crystal, symmetry, system, method, remark, result
monoclinic Ti2HfS6, No. 12, same cell size and shape as HfZr2S6, GLLB-SC, -, hole effective mass m_h* harmonically averaged over directions 0.902 mₑ
NiIn2S4, I-4, -, MACE-MPA-0 (machine-learned potential), -, C44 19.29 GPa; VRH Poisson's ratio 0.301
monoclinic Hf2MgN, No. 12, -, PET-OMat-S (machine-learned potential), -, softest optical mode frequency at q = 0 (negative if unstable) 103.8 1/cm
orthorhombic Co6FePt, No. 65, -, HSE, doubtful, E_f -0.28 eV/atom
cubic Ga2In2PAs3, No. 216, -, BEEF-vdW, -, mean atomic volume 26.3 Å3/atom
tetragonal In7Ir2Ca, No. 139, -, GGA-PBEsol, -, mean atomic volume 22.3 Å3/atom
tetragonal FeCuBa2O3S, No. 129, -, LDA, -, net magnetization 0.56 Bohr magnetons per atom
hexagonal SnPd2, No. 194, -, PET-OMat-S (machine-learned potential), -, softest optical mode frequency at q = 0 (negative if unstable) 49.62 1/cm
monoclinic Hf3SSe3Te2, No. 8, same cell size and shape as Pt3SSe3Te2, rev-vdW-DF2, -, mean NN distance 2.597 Å; mean bond length between the Hf site and its 6 nearest neighbours 2.703 Å
InMnAu2, Fm-3m, -, LDA, -, net magnetization 0.95 Bohr magnetons per atom
rhombohedral ordered AlP0.5As0.5, No. 160, -0.8% equibiaxial strain in (10-10), HSE, -, lattice constant a 6.792 Å; lattice constant b 3.947 Å; c lattice constant 6.769 Å; density ρ 3.102 g/cm3; mean NN distance 2.381 Å; minimum distance from Al to its nearest neighbors 2.358 Å
cubic Zn4NbTi, No. 216, -, vdW-DF, -, D(E) averaged from about 0.2 eV below to about 0.2 eV above E_F 1.153 states/eV per atom
Rb2SiH6, Fm-3m, "-3% biaxial strain in the (111) plane, other dimensions held", vdW-DF2, -, electron band mass 0.43 mₑ
Ba2SrO3, C2/m, C2 order, SevenNet-0 (machine-learned potential), -, bulk modulus K 68 GPa
hexagonal Cr6ZrGe6, No. 191, -, SOGGA, -, D(E) averaged from about 0.4 eV below to about 0.4 eV above E_F 0.825 states/eV per atom
Ba2Al2O5, Immm, -, evGW0@r2SCAN, -, calculated band gap 4.81 eV